Calculated properties

| Crystal | System | Functional | Remark | Reaction energy per molecule (from the uncoated surface and the gas, negative if favourable) [eV] |
|---|---|---|---|---|
| clean Pt(111) | ordered monolayer of the alcohol C18H38O (R-OH → RO* + ½ H2, R = octadecyl), 5 × 10¹⁴ molecules/cm², 1 per cell | optB88-vdW on rev-vdW-DF2 geometries | not checked against measurements | -1.66 |